compound, symmetry, functional, volume per atom [Å3/atom]
Al4As3Sb, R3m, GFN1-xTB (tight binding), 22.6